rhombohedral indium gallium nitride InGa4N5 (#160) | PBEsol | conduction-band effective mass: 0.12 mₑ
hexagonal tungsten disulfide (WS2) (#194), shear strain of +1.5% between the [11-20] and [0001] directions | PBE+D3(BJ) (remark: doubtful) | conduction-band effective mass: 0.50 mₑ